Simulation summary

| formula | space group | system | theory | remark | result |
|---|---|---|---|---|---|
| Rh2Sb | Fm-3m | - | MS2 | - | density of states within about 0.2 eV of the Fermi level 0.392 states/eV per atom; mean Fermi velocity 7.544 10⁵ m/s |
| Al2B2N3P | P-6m2 | - | DFT (LDA) | doubtful | density of states within about 0.2 eV of the Fermi level 0.087 states/eV per atom |
| ordered MoGe0.5Si1.5 | Amm2 | - | PW91 | doubtful | density of states within about 0.2 eV of the Fermi level 0.098 states/eV per atom |
| RuNi3Ge4 | Pm | [001] axis strained by +3.6%, remaining dimensions unchanged | DFT-PBE | - | density of states within about 0.2 eV of the Fermi level 0.300 states/eV per atom |
| SrCaAl2O6 | P4/mmm | [001] axis strained by +1.5%, remaining dimensions unchanged | LDA (VWN) | - | density of states within about 0.2 eV of the Fermi level 0.648 states/eV per atom |
| TaNbMo2P4 | P3m1 | +5.4% shear, axes [1-100] and [0001] | DFT-PBEsol | - | density of states within about 0.2 eV of the Fermi level 0.456 states/eV per atom; energy relative to the unstrained cell 26.37 meV/atom; shear stress 10.35 GPa |
| Cu2ZnSnO4 | P-3m1 | at 8 GPa | DFT-PBEsol | - | density of states within about 0.2 eV of the Fermi level 0.531 states/eV per atom; largest spin moment on one atom 0.003 μB |
| rhenium hexachloride | R-3 | -2% [0001] uniaxial strain | rev-vdW-DF2 | - | density of states within about 0.2 eV of the Fermi level 0.616 states/eV per atom; spin polarisation near the Fermi level 68.27 %; largest spin moment on one atom 0.773 μB; energy relative to the unstrained cell 1.451 meV/atom; uniaxial stress, positive in tension -0.824 GPa |